Simulation summary

Fe8Si in I4/mmm
functional: r²SCAN+DMFT at 600 K with a fixed double counting
sensitivity of the electrical resistivity to a factor-of-ten decrease in the assumed scattering rate: 10 %
electronic thermal conductivity at 600 K from DMFT: 18.9 W m-1 K-1

Mn6RuRh in P4/mmm, j: 0.58, double counting: fixed, bands: r2scan, kelvin: 600
functional: r²SCAN+DMFT at 600 K with J = 0.58 eV and a fixed double counting
sensitivity of the electrical resistivity to a factor-of-ten decrease in the assumed scattering rate: 27 %
electronic contribution to the thermal conductivity of the paramagnetic phase at 600 K (DMFT): 31.3 W m-1 K-1

intermetallic MnOs in Pmma, orthorhombic
functional: r²SCAN+DMFT at 600 K with a fixed double counting
sensitivity of the electrical resistivity to a factor-of-ten decrease in the assumed scattering rate: 70 %

intermetallic Fe3Ir in P4/mmm, tetragonal
functional: r²SCAN+DMFT at 600 K with a fixed double counting
sensitivity of the electrical resistivity to a factor-of-ten decrease in the assumed scattering rate: 11 %
paramagnetic PF (DMFT, 600 K): 0.1 μW/(cm K²)
electronic contribution to the thermal conductivity of the paramagnetic phase at 600 K (DMFT): 20.2 W m-1 K-1

iron zinc carbide (Fe6Zn2C) in P4/mmm, tetragonal
functional: r²SCAN+DMFT at 600 K with a fixed double counting
sensitivity of the electrical resistivity to a factor-of-ten decrease in the assumed scattering rate: 9 %
paramagnetic PF (DMFT, 600 K): 0.0 μW/(cm K²)
electronic contribution to the thermal conductivity of the paramagnetic phase at 600 K (DMFT): 11.4 W m-1 K-1

intermetallic MnFeAl in P4/nmm, tetragonal
functional: r²SCAN+DMFT at 600 K with a fixed double counting
sensitivity of the electrical resistivity to a factor-of-ten decrease in the assumed scattering rate: 5 %
electronic thermal conductivity at 600 K from DMFT: 9 W m-1 K-1

intermetallic Tc12Fe17 in I-43m, cubic
functional: r²SCAN+DMFT at 600 K with a fixed double counting
sensitivity of the electrical resistivity to a factor-of-ten decrease in the assumed scattering rate: 3 %
paramagnetic PF (DMFT, 600 K): 0.0 μW/(cm K²)
electronic contribution to the thermal conductivity of the paramagnetic phase at 600 K (DMFT): 13.1 W m-1 K-1

manganese cobalt germanide (MnCo3Ge2) in P-3m1, trigonal, double counting: fixed, bands: r2scan, kelvin: 600
functional: r²SCAN+DMFT at 600 K with a fixed double counting
sensitivity of the electrical resistivity to a factor-of-ten decrease in the assumed scattering rate: 30 %
paramagnetic PF (DMFT, 600 K): 11.9 μW/(cm K²)
electronic contribution to the thermal conductivity of the paramagnetic phase at 600 K (DMFT): 10.3 W m-1 K-1

Zr2FeNi6 in C2/m, double counting: fixed, bands: r2scan, kelvin: 600
functional: r²SCAN+DMFT at 600 K with a fixed double counting
sensitivity of the electrical resistivity to a factor-of-ten decrease in the assumed scattering rate: 31 %
electronic contribution to the thermal conductivity of the paramagnetic phase at 600 K (DMFT): 17.5 W m-1 K-1

thulium iron carbide (Tm2Fe17C3) in R-3m, rhombohedral
functional: r²SCAN+DMFT at 600 K with a fixed double counting
sensitivity of the electrical resistivity to a factor-of-ten decrease in the assumed scattering rate: 6 %
paramagnetic PF (DMFT, 600 K): 0.0 μW/(cm K²)
electronic contribution to the thermal conductivity of the paramagnetic phase at 600 K (DMFT): 13.3 W m-1 K-1

intermetallic HfFeAl in Amm2, orthorhombic
functional: r²SCAN+DMFT at 600 K with a fixed double counting
sensitivity of the electrical resistivity to a factor-of-ten decrease in the assumed scattering rate: 19 %
electronic contribution to the thermal conductivity of the paramagnetic phase at 600 K (DMFT): 11.5 W m-1 K-1

intermetallic Mn5Ga in Cmmm, orthorhombic, double counting: fixed, kelvin: 600
functional: r²SCAN+DMFT at 600 K with a fixed double counting
sensitivity of the electrical resistivity to a factor-of-ten decrease in the assumed scattering rate: 1 %